Calculated properties

B trapped at a vacancy of Au in AuAl2 in Fm-3m (B next to 8 Al, including the vacancy's formation, B taken from B2H6 with release of H2, removed Au referred to the pure element) was studied in r2SCAN (remark: not checked against measurements), where its solution energy (without zero-point energy) equals 2.15 eV and its solution energy (with zero-point energy) equals 1.77 eV.